Calculated properties

alpha-germanium telluride (#160)
functional: r2SCAN+rVV10
mass density: 6.12 g/cm3
decomposition energy (negative if stable): 24 meV per atom
E_coh: 3.33 eV per atom
experiment: density = 6.19 g/cm³ (298 K), cohesive energy = 589 kJ/mol (heats of formation)